DFT (PBEsol) predicts that InSbNb$_2$O$_8$ in C2 (remark: doubtful: the cell and its end members may not have kept one structure) has an InNbO$_4$–SbNbO$_4$ mixing energy (C2/c endmembers as reference) of 15.00 meV/atom.